Ti$_{3}$TaNb (space group C2/m), (110) surface plane, slab thickness = 12.8 Å; r²SCAN; work function 3.59 eV
YPd$_{5}$Sn (space group P4/mmm); mBEEF; density of states within about 0.4 eV of the Fermi level 0.212 states/eV per atom
K$_{2}$PdCdHgCl$_{8}$ (space group Cm); MACE-MPA-0 (machine-learned potential); volume 29.4 Å³ per atom
Pd$_{7}$Ag (space group Fm-3m), neutral He interstitial, supercell of 32 atoms, under palladium-rich conditions; PET-OMat-S (machine-learned potential); defect formation energy 1.98 eV
YSc$_{4}$N$_{5}$ (space group I4/m); GGA-PBEsol; bulk modulus 200 GPa
R-phase BiFeO$_{3}$, Ta substitutional on Bi, 1/8 substitution; optB88-vdW (remark: doubtful: the moment doesn't fit the electron count, so bands are partly filled on this k-mesh); theoretical widest gap near the Fermi level 0.889 eV; theoretical gap between filled and empty levels 0.000 eV
6H-ZnS (space group P63mc), neutral S vacancy (site 2 of 3), 36-atom cell; r²SCAN; mean outward shift of the defect site's first shell of neighbours -0.259 Å; largest shift of a host atom 0.510 Å
LaYRhCu (space group F-43m), (110) surface plane, slab thickness = 9.9 Å; HSE (remark: doubtful); density of states within about 0.2 eV of the Fermi level 0.682 states/eV per atom
Th2CuAgAs2O2 (space group P-4m2); r²SCAN; volume 17.5 Å³ per atom
Hf3Zr3GaBi2 (space group P-62m), neutral Zr vacancy, 27-atom cell; HSE; density of states within about 0.4 eV of the Fermi level 0.421 states/eV per atom
Cd$_{5}$Hg$_{2}$Te$_{7}$ (space group Cm), neutral Hg vacancy (site 1 of 2), 42-atom simulation cell, with respect to the elemental phases; HSE (remark: doubtful: it includes the strain energy of another functional's geometry); defect formation energy 2.65 eV
CaMnIn4Se8 (space group R3m); PBEsol+DMFT; largest lasting moment of a d shell in the paramagnet 4.535 μB; largest instantaneous moment of a d shell 4.575 μB
UCuBi2 (space group P4/nmm); mTASK (remark: not the ground state); density of states within about 0.2 eV of the Fermi level 0.992 states/eV per atom; spin polarisation near the Fermi level 77.11 %; largest spin moment on one atom 2.662 μB
FeN$_{4}$ (space group P-1), (110) surface plane, slab thickness = 7.1 Å; r²SCAN; density of states within about 0.2 eV of the Fermi level 0.254 states/eV per atom; spin polarisation near the Fermi level 58.66 %; largest spin moment on one atom 2.782 μB
Sb$_{2}$SeTe$_{2}$ (space group C2/m), 2D sheet, 1-layer; HSE; electron affinity 4.50 eV
MgCo$_{6}$SbAs$_{3}$ (space group P-6m2); GGA-PBEsol; density of states within about 0.4 eV of the Fermi level 0.721 states/eV per atom; spin polarisation near the Fermi level -5.11 %; largest spin moment on one atom 0.228 μB